Simulation summary

In the lab, Ir (Fm-3m) shows a shear modulus of 209 GPa (polycrystal, 298 K), a Young's modulus of 530 GPa, a C11 of 580 GPa (fcc, 298 K) and a C12 of 249 GPa (fcc). PBE gives Ir a D(E) averaged from about 0.2 eV below to about 0.2 eV above E$_{F}$ of 0.952 states/eV per atom, a mean carrier speed at the Fermi energy of 7.671 10⁵ m/s, a polycrystalline shear modulus in the Voigt-Reuss-Hill approximation of 221.4 GPa, a polycrystalline Young's modulus (Hill) of 548.8 GPa, an elastic stiffness constant C$_{11}$ of 585.5 GPa and an elastic stiffness constant C$_{12}$ of 233.3 GPa. r²SCAN+rVV10 gives TaWSSe$_{3}$ in P3m1 (+2.25% equibiaxial strain in (0001)) a computed band-gap energy of 0.0 eV. PBE0@PBE predicts that ordered Sn$_{0.5}$Si$_{0.5}$O$_{2}$ in Cmmm has a computed band-gap energy of 4.8 eV. PBE gives a two-dimensional (2D) nanosheet of Bi$_{2}$Te$_{2}$S (ε$_{xx}$ = +3.6%, other strain components zero, x ∥ shortest lattice vector) a m$_{e}$* of 0.09 m0.